compound; system; method; remark; result
bare TiN(100) surface; "reaction Mo(CO)6 → Mo(CO)5* + CO* at a full inhibitor layer of 2,2,6,6-tetramethyl-3,5-heptanedione (enol) (bound by Hthd → C11H19O2* + ½ H2; 1.7 per nm²), surface cell area 1.78 nm²"; r²SCAN+rVV10; not checked against measurements; reaction energy (from the separated reactants to the adsorbed products) -0.32 eV
amorphous HfO2 with 6.7 OH per nm², carrying the product of O-H* + MoOF4 → O-MoOF3* + HF; reaction MoOF3* + H2 → MoHF3(OH)*, surface cell area 1.19 nm²; r²SCAN+rVV10; "one patch of a glass that a learned potential made; the precursor's own reaction is doubtful"; "length of the new H-O bond in the product 0.96 Å; length of the new Mo-H bond in the product 1.66 Å"
W(110) with a (2×1) overlayer of 0.5 ML O in threefold hollow sites; "bis(ethylcyclopentadienyl)ruthenium adsorbed on a full inhibitor layer of aniline (bound by aniline → C6H6N* + ½ H2; 3.5 per nm²), 1.70 nm² slab cell, gas phase at 10 Pa"; transition-state theory on optB88-vdW//r²SCAN+rVV10; "not checked against measurements; with estimated vibrations"; log10 of the equilibrium fractional coverage by the intact molecule, ignoring reactions (250 °C) -8.8
clean molybdenum (110) surface; inhibitor layer of benzenethiol (bound by PhSH → C6H5S* + ½ H2), surface cell area 1.54 nm²; rev-vdW-DF2//r²SCAN+rVV10; r2SCAN+rVV10 missed its lab check on layers' densities and losses; reaction energy per added molecule (from 0 to 0.7 per nm²) -4.62 eV
clean cobalt (0001) surface; reaction Ru(chd)(CO)3 → Ru(CO)3* + chd* (Ru(chd)(CO)3 = tricarbonyl(1,3-cyclohexadiene)ruthenium), surface cell area 0.84 nm²; r²SCAN+rVV10; "this method missed its lab check on barriers; from a constrained structure, not a true saddle"; "activation barrier (from the adsorbed state) 0.93 eV; transition-state energy (relative to the separated reactants) -1.89 eV"
GaN(0001), with OH on three in four of the top Ga atoms and H2O on the rest; reaction O-H* + MoF6 → O-MoF5* + HF, 1.05 nm² cell, gas at 10 Pa; transition-state theory on optB88-vdW//r²SCAN+rVV10; "r2SCAN+rVV10 missed its lab check on sticking probabilities; a higher saddle may lie on the way; includes a surface proton's move; the polar slab has an unscreened field; the slab has a lower form"; "log10 of the net rate per site in s⁻¹, ignoring competing reactions (150 °C) 4.2; log10 of the net rate per site in s⁻¹, ignoring competing reactions (250 °C) 4.2; log10 of the net rate per site in s⁻¹, ignoring competing reactions (350 °C) 4.2; log10 of the net rate per site in s⁻¹, ignoring competing reactions (450 °C) 4.1"
bare cubic TaN(100), distorted; (ethylcyclopentadienyl)(pyrrolyl)ruthenium adsorbed, 1.54 nm² cell; transition-state theory on rev-vdW-DF2//r²SCAN+rVV10; "not checked against measurements; a structure isn't fully relaxed; its electronic state is in doubt; the adsorbed molecule has a nearly broken bond; the ideal slab's distortion is peculiar to this cell"; "Arrhenius activation energy of molecular desorption (250 °C) 2.83 eV; log10 of the rate constant of molecular desorption in s⁻¹ (150 °C) -15.6; log10 of the rate constant of molecular desorption in s⁻¹ (250 °C) -9.2; log10 of the rate constant of molecular desorption in s⁻¹ (350 °C) -4.8; log10 of the rate constant of molecular desorption in s⁻¹ (450 °C) -1.7"
amorphous SiO2 with 4.1 OH per nm²; reaction Co(CO)3(NO) → Co(CO)2(NO)* + CO, 1.45 nm² cell; optB88-vdW//r²SCAN+rVV10; "not checked against measurements; one patch of a glass that a learned potential made; the slab has a lower form"; "reaction energy (from the separated reactants to the adsorbed products) 0.52 eV; reaction energy (from the separated reactants to the separated products) 0.66 eV; desorption energy of the gaseous product 0.14 eV"
bare TiC(100) surface; "reaction Ru(EtCp)2 → C14H17Ru* + H* (by C-H scission; Ru(EtCp)2 = bis(ethylcyclopentadienyl)ruthenium), 1.21 nm² slab cell, gas phase at 10 Pa"; transition-state theory on r²SCAN+rVV10; "this method missed its lab check on sticking probabilities; crowded by its periodic images; the product can fall back, so it assumes a further step that takes 1 s; with estimated vibrations"; "log10 of the net rate per site in s⁻¹, ignoring competing reactions (150 °C) -11.5; log10 of the net rate per site in s⁻¹, ignoring competing reactions (250 °C) -12.0; log10 of the net rate per site in s⁻¹, ignoring competing reactions (350 °C) -12.3; log10 of the net rate per site in s⁻¹, ignoring competing reactions (450 °C) -12.5"
a-Al2O3 with an OH site density of 7.2 sites/nm²; reaction ZnEt2 → ZnEt* + Et* (ZnEt2 = diethylzinc), surface cell area 1.11 nm²; ωB97M-V//r²SCAN+rVV10; "not checked against measurements; one patch of a glass that a learned potential made; other bonds change too; the slab has a lower form"; reaction energy (from the separated reactants to the adsorbed products) -0.31 eV
amorphous MoO3 with 4.1 OH per nm² (a model of molybdenum's native oxide), carrying the product of Mo(MeCp)(CO)2(NO) → Mo(MeCp)(CO)(NO)* + CO; reaction Mo(MeCp)(CO)(NO)* + H2 → MoH(CO)(NO)* + MeCpH, surface cell area 1.46 nm²; optB88-vdW//r²SCAN+rVV10; "not checked against measurements; a higher saddle may lie on the way; a lower path may exist; a spin crossing wasn't calculated; one patch of a glass that a learned potential made; the precursor's own reaction is doubtful"; "activation barrier (from the adsorbed state) 1.72 eV; transition-state energy (relative to the separated reactants) 1.62 eV"
Si(100)-(2×1), with one H on each dimer atom, carrying the product of Si-H* + Ru(dmpd)2 → Si-Ru(dmpd)* + Hdmpd (with further changes of bonds); reaction RuH(dmpd)* + H2 → RuH2* + Hdmpd, surface cell area 1.18 nm²; rev-vdW-DF2//r²SCAN+rVV10; "not checked against measurements; a higher saddle may lie on the way; includes a rearrangement of the surface; other bonds change too; the precursor's own reaction is doubtful"; activation barrier (from the adsorbed state) 0.98 eV
clean ruthenium (0001) surface; "H2O adsorbed on a full inhibitor layer of (diethylamino)trimethylsilane (bound by SiMe3(NEt2) → SiC7H18N* + ½ H2; 1.9 per nm²), surface cell area 1.57 nm²"; RPBE//r²SCAN+rVV10; "r2SCAN+rVV10 missed its lab check on layers' densities and losses; includes a rearrangement of the surface"; molecular adsorption energy (negative if bound) 0.91 eV
clean platinum (111) surface; "tetrakis(dimethylamido)hafnium adsorbed on a full inhibitor layer of butanal (bound by butanal → C4H7O* + ½ H2; 5.4 per nm²), less one molecule per cell,, 1.67 nm² slab cell, gas phase at 10 Pa"; transition-state theory on r²SCAN+rVV10; "not checked against measurements; the reference layer relaxed to a lower form; with estimated vibrations"; log10 of the equilibrium fractional coverage by the intact molecule, ignoring reactions (250 °C) -8.5
model ruthenium native oxide, disordered RuO2 on Ru(0001), OH density 3.8 per nm²; "reaction CoCp2 → C10H9Co* + H* (by C-H scission, and then H2O leaves to the gas, taking the surface's OH with it; CoCp2 = bis(cyclopentadienyl)cobalt), surface cell area 1.57 nm²"; r²SCAN+rVV10; "this method missed its lab check on barriers; one patch of a glass that a learned potential made"; transition-state energy (relative to the separated reactants) -0.99 eV
β-Si3N4(0001) with 6.0 OH and 6.0 NH per nm², carrying the product of O-H* + Mo(PhEt)2 → O-Mo(PhEt)(PhEt·H)*; reaction Mo(PhEt)(PhEt·H)* + H2 → Mo(PhEt·H)(H2)* + PhEt (with the co-reactant's H-H bond parted), 1.50 nm² slab cell, gas phase at 10 Pa; transition-state theory on r²SCAN+rVV10; "not checked against measurements; a lower path may exist; from a constrained structure, not a true saddle; the products lie above the transition state; the reference surface relaxed to a lower form; the slab has a lower form; the surface rearranged as it relaxed; with estimated vibrations"; "log10 of the prefactor of the reaction from the adsorbed state in s⁻¹ (250 °C) 10.8; log10 of the rate constant of the reaction from the adsorbed state in s⁻¹ (250 °C) 0.4"
bare Rh(111); "reaction HfCl4 → HfCl3* + Cl* at a full inhibitor layer of (dimethylamino)trimethylsilane (bound by SiMe3(NMe2) → SiC5H14N* + ½ H2; 2.0 per nm²), 0.99 nm² cell"; r²SCAN+rVV10; "not checked against measurements; from a constrained structure, not a true saddle; r2SCAN+rVV10's magnetism here may be an artefact; the inhibitors move aside, over an unknown barrier; the top may be a constrained point on the way into the layer"; "transition-state energy (relative to the separated reactants) -0.19 eV; shift of the transition-state energy by the inhibitor (inhibited less uninhibited surface, each at its best site) 2.28 eV"
clean copper (111) surface; "reaction Cu(hfac)2 → Cu(hfac)* + hfac* (Cu(hfac)2 = bis(hexafluoroacetylacetonato)copper) at a full inhibitor layer of aniline (bound by aniline → C6H6N* + ½ H2; 5.4 per nm²), 1.48 nm² slab cell, gas phase at 10 Pa"; transition-state theory on rev-vdW-DF2//r²SCAN+rVV10; "not checked against measurements; a lower path may exist; an inhibitor lifts off the surface, over an unknown barrier; crowded by its periodic images; from a constrained structure, not a true saddle; includes a rearrangement of the surface; the inhibitors move aside, over an unknown barrier; with estimated vibrations"; log10 of the rate constant of the reaction from the adsorbed state in s⁻¹ (250 °C) -52.2